## Nb<sub>2</sub>PdSn (Immm, no. 71)
DFT (r2SCAN) results
optical absorption per unit volume of a small spherical particle in water between 400 and 700 nm: 13 μm²/μm³
optical absorption per unit volume of a small spherical particle in water between 700 and 1350 nm: 5.0 μm²/μm³